Computed values

* zircon-type ZrSiO4, Zr vacancy neighboring H at an interstitial site (V_Zr–H_i), charge -3, atom: Zr with 8 O at 1.98 to 2.44 Å, 3.5 Å from the defect: r2SCAN ground-state Bader charge of Zr 2.73 e, shift in the QTAIM atomic charge of Zr from its value in the defect-free crystal -0.02 e
* HZO (HfZrO4) [Pc], substitutional N on the O site neighboring substitutional Y on the Hf site (N_O–Y_Hf), polar orthorhombic phase, Hf and Zr in alternate (001) planes, charge +2, on the O site with 2 Zr at 2.04 to 2.16 Å and 1 Hf at 2.13 Å, atom: Zr with 6 O at 2.09 to 2.24 Å and 1 N at 2.28 Å, 2.2 Å from the defect: r2SCAN ground-state Bader charge of Zr 2.63 e, shift in the QTAIM atomic charge of Zr from its value in the defect-free crystal -0.04 e